Computed values

We ran GGA-PBEsol on SrYAgTe3 in Cmcm, No. 63 (in the BaYAgTe3 lattice) (remark: doubtful) and found that its static relative permittivity is 21.

We ran r²SCAN+D3(BJ) on Rb3KH4 in Pm-3m and found that its static relative permittivity is 8.

When CsRbScInO4 in P2/m, No. 10 is calculated with r²SCAN+D3(BJ), the static relative permittivity is 17.

When K2PbSeTe in P2_1/m, No. 11 is calculated with GGA-PBEsol, the static relative permittivity is 10.

When LaHfNbO6 in P-31c, No. 163 (+0.5% (0001) biaxial strain) is calculated with GGA-PBEsol, the static relative permittivity is 31.

We ran r²SCAN on 8H-SiC (at 2 gigapascals) and found that its static relative permittivity is 10. In the lab, SiC (hexagonal, P63mc) at ambient pressure shows a static permittivity of 10 (300 K).

When Ge3Si4C7 in R3m is calculated with GGA-PBEsol, the static relative permittivity is 11.

When SnSiO4 in C2221 is calculated with GGA-PBEsol, the static relative permittivity is 5.